formula & case & method & remark & ¹⁷O C_Q [MHz] & electric-field-gradient (EFG) asymmetry η \\
\hline
am-InGaZnO$_4$ & O atom (bonded to 2 Ga and 1 Zn at 1.83 to 1.91 Å), defect-free, quenched sample 6 & r²SCAN & such values missed their lab check; a learned potential made the glass & 5.37 & 0.44 \\